DFT-LDA run on AlHf₂C MAX phase finished: magnetic moment per atom = 0.00 μ_B/atom